DFT results

According to ωB97M-V/SMD//B3LYP-D4, the aqueous cleavage of the Si-N bond of Si(NH2)2(OH)-NHSiH3 (a cluster model of silicon nitride) by F⁻ with NH4⁺ (3 further explicit waters, etchant at 1 mol/L, its parts already together, associative path) (remark: this method missed its lab check; the change with temperature is unreliable; probably overstates the barrier, as another protonated group would leave first; ωB97M-V's Si-N barriers are far below those from measured etch rates) has an effective activation Gibbs energy at 80 °C (maximum rise above the lowest preceding minimum, reactants included) of 56.1 kJ mol⁻¹ and a log10 of the pseudo-first-order Eyring rate constant per bond in s⁻¹ at 80 °C and 1 mol/L preassociated etchant of 4.6. According to ωB97M-V/SMD//B3LYP-D4, Si-N bond scission by aqueous H2SO4 in Si(OH)3-NHSiH3 (a model cluster for Si3N4) (3 additional explicit water molecules, 1 M preassociated etchant, associative pathway) (remark: this method missed its lab check; the change with temperature is unreliable; ωB97M-V's Si-N barriers are far below those from measured etch rates) has an effective activation Gibbs energy at 80 °C (maximum rise above the lowest preceding minimum, reactants included) of 41.0 kJ mol⁻¹, a log10 of the pseudo-first-order Eyring rate constant per bond in s⁻¹ at 80 °C and 1 mol/L preassociated etchant of 6.8, an effective activation Gibbs energy at 160 °C (maximum rise above the lowest preceding minimum, reactants included) of 58.6 kJ mol⁻¹ and a log10 of the pseudo-first-order Eyring rate constant per bond in s⁻¹ at 160 °C and 1 mol/L preassociated etchant of 5.9. At the ωB97M-V/SMD//B3LYP-D4 level, HF-induced Ge–Cl bond rupture in Ge(OH)3-Cl in aqueous media (3 additional explicit water molecules, 1 M etchant, associative mechanism) (remark: this method missed its lab check; the change with temperature is unreliable) shows an effective activation Gibbs energy at 80 °C (maximum rise above the lowest preceding minimum, reactants included) of 43.8 kJ mol⁻¹ and a log10 of the reaction rate per bond in 1/s from the Eyring equation at 80 °C with 1 M etchant of 6.4. At the ωB97M-V/SMD//B3LYP-D4 level, the aqueous GeH(SiH3)(OH)-SiH3 + HF2⁻ reaction (Ge–Si cleavage, SiGe cluster model) (reactants plus 3 explicit H2O, etchant conc. 1 M, direct non-adduct route) (remark: this method missed its lab check; the change with temperature is unreliable; ωB97M-V's barriers for Ge and SiGe are far above those from measured etch rates) shows an effective activation Gibbs energy at 80 °C (maximum rise above the lowest preceding minimum, reactants included) of 148.2 kJ mol⁻¹ and a log10 of the reaction rate per bond in 1/s from the Eyring equation at 80 °C with 1 M etchant of -9.1. At the ωB97M-V/SMD//B3LYP-D4 level, OH⁻ attack with Si–N bond breaking at the Si(OH)2-NH site of a Si(OH)2NH(SiH2NH)2 ring cluster representing silicon nitride in aqueous medium (3 additional explicit water molecules, 1 M etchant, associative mechanism) (remark: this method missed its lab check; the change with temperature is unreliable; ωB97M-V's Si-N barriers are far below those from measured etch rates) shows an effective activation Gibbs energy at 80 °C (maximum rise above the lowest preceding minimum, reactants included) of 65.6 kJ mol⁻¹ and a log10 of the reaction rate per bond in 1/s from the Eyring equation at 80 °C with 1 M etchant of 3.2. According to ωB97M-V/SMD//B3LYP-D4, the aqueous cleavage of the Si-Ge bond of SiH(OH)2-GeH3 (a cluster model of SiGe) by water (3 further explicit waters, in pure water, associative path) (remark: this method missed its lab check; the change with temperature is unreliable; a lower path may exist; ωB97M-V's barriers for Ge and SiGe are far above those from measured etch rates) has an effective activation Gibbs energy at 80 °C (maximum rise above the lowest preceding minimum, reactants included) of 81.7 kJ mol⁻¹, a log10 of the Eyring rate constant per bond (s⁻¹) in pure water at 80 °C of 0.8, an effective activation Gibbs energy at 160 °C (maximum rise above the lowest preceding minimum, reactants included) of 92.7 kJ mol⁻¹ and a log10 of the Eyring rate constant per bond (s⁻¹) in pure water at 160 °C of 1.8. According to ωB97M-V/SMD//B3LYP-D4, aqueous Si-N acid hydrolysis of Si(NH2)3-NH2 (SiN cluster model) with H3O⁺ (3 additional explicit water molecules, 1 M etchant, associative mechanism) (remark: this method missed its lab check; the change with temperature is unreliable; ωB97M-V's Si-N barriers are far below those from measured etch rates) has an effective activation Gibbs energy at 80 °C (maximum rise above the lowest preceding minimum, reactants included) of 37.9 kJ mol⁻¹, a log10 of the reaction rate per bond in 1/s from the Eyring equation at 80 °C with 1 M etchant of 7.3, an effective activation Gibbs energy at 160 °C (maximum rise above the lowest preceding minimum, reactants included) of 36.6 kJ mol⁻¹ and a log10 of the reaction rate per bond in 1/s from the Eyring equation at 160 °C with 1 M etchant of 8.5. At the ωB97M-V/SMD//B3LYP-D4 level, aqueous Si–N cleavage of the SiF3-N(SiH3)2 cluster model of SiN_x with water as the reactant and H2SO4 as the promoter (3 additional explicit water molecules, 1 M preassociated etchant, associative pathway) (remark: this method missed its lab check; the change with temperature is unreliable; ωB97M-V's Si-N barriers are far below those from measured etch rates) shows an effective activation Gibbs energy at 80 °C (maximum rise above the lowest preceding minimum, reactants included) of 59.2 kJ mol⁻¹, a log10 of the pseudo-first-order Eyring rate constant per bond in s⁻¹ at 80 °C and 1 mol/L preassociated etchant of 4.1, an effective activation Gibbs energy at 160 °C (maximum rise above the lowest preceding minimum, reactants included) of 76.0 kJ mol⁻¹ and a log10 of the pseudo-first-order Eyring rate constant per bond in s⁻¹ at 160 °C and 1 mol/L preassociated etchant of 3.8. According to ωB97M-V/SMD//B3LYP-D4, the aqueous cleavage of the Ti-O bond of TiF3-OTi(OH)3 (a cluster model of TiO2) by water (3 further explicit waters, in pure water, hydrolysis) (remark: this method missed its lab check; the change with temperature is unreliable; the metal has fewer neighbors than in many solids, so may react far more easily than its film; the metal may hold too few waters; ωB97M-V's barriers on metals are below measured ones; forms with a further bridge, which can be much lower, were left out) has an effective activation Gibbs energy at 80 °C (maximum rise above the lowest preceding minimum, reactants included) of 59.3 kJ mol⁻¹, a log10 of the Eyring rate constant per bond (s⁻¹) in pure water at 80 °C of 4.1, an effective activation Gibbs energy at 160 °C (maximum rise above the lowest preceding minimum, reactants included) of 61.2 kJ mol⁻¹ and a log10 of the Eyring rate constant per bond (s⁻¹) in pure water at 160 °C of 5.6. At the ωB97M-V/SMD//B3LYP-D4 level, the aqueous cleavage of the Hf-O bond of Hf(OH)3-OHf(OH)3 (a cluster model of HfO2) by F⁻ (3 further explicit waters, etchant at 1 mol/L, a path on which the metal first binds the new group) (remark: this method missed its lab check; the change with temperature is unreliable; the metal has fewer neighbors than in many solids, so may react far more easily than its film; the metal may hold too few waters; ωB97M-V's barriers on metals are below measured ones; forms with a further bridge, which can be much lower, were left out) shows an effective activation Gibbs energy at 80 °C (maximum rise above the lowest preceding minimum, reactants included) of 54.4 kJ mol⁻¹ and a log10 of the reaction rate per bond in 1/s from the Eyring equation at 80 °C with 1 M etchant of 4.8. At the ωB97M-V/SMD//B3LYP-D4 level, the aqueous oxidation of the Si-Si bond of Si(SiH3)(NH2)(OH)-SiH3 (a cluster model of silicon with nitrogen) by peracetic acid (multistep oxidation in 1 M etchant with 3 extra explicit solvent waters) (remark: this method missed its lab check; the change with temperature is unreliable) shows an effective activation Gibbs energy at 80 °C (maximum rise above the lowest preceding minimum, reactants included) of 52.8 kJ mol⁻¹ and a log10 of the reaction rate per bond in 1/s from the Eyring equation at 80 °C with 1 M etchant of 5.1. At the ωB97M-V/SMD//B3LYP-D4 level, aqueous Ge-Si scission with F⁻ as the etching species (Ge(OH)3-SiH3 cluster for SiGe) (3 additional explicit water molecules, 1 M etchant, associative mechanism) (remark: this method missed its lab check; the change with temperature is unreliable; ωB97M-V's barriers for Ge and SiGe are far above those from measured etch rates) shows an effective activation Gibbs energy at 80 °C (maximum rise above the lowest preceding minimum, reactants included) of 152.5 kJ mol⁻¹ and a log10 of the reaction rate per bond in 1/s from the Eyring equation at 80 °C with 1 M etchant of -9.7.